Calculations on a Se_As center (4-fold site) in As1 Ba3 P1 (#65) (1 in 6) with r²SCAN yield a lattice parameter a of 10.98 Å, a lattice parameter b of 15.80 Å, a lattice parameter c of 4.533 Å and a change in average atomic volume of 0.755 %.

With r²SCAN, we obtain for Cu4 Ti3 (#139) a lattice parameter a of 3.114 Å and a lattice parameter c of 19.78 Å. As measured, Cu4 Ti3 (I4/mmm) has a = 3.13, c = 19.94 Å (tetragonal).

Calculations on an In_Pt center in L12 TiPt3 (8.33% In) with r²SCAN yield a lattice parameter a of 3.951 Å, a doped-site bond distance d_avg, averaged over the 12 nearest neighbours of 2.844 Å and a change in average atomic volume of 2.311 %.

Calculations on Cd1 Co2 Si1 (#65) with r²SCAN yield a lattice parameter a of 3.881 Å, a lattice parameter b of 3.877 Å, a lattice parameter c of 6.564 Å, a density ρ of 8.689 g/cm^3, an average nearest-neighbour interatomic distance of 2.432 Å and an average distance d_avg from Cd to the 14 nearest atoms of 2.841 Å.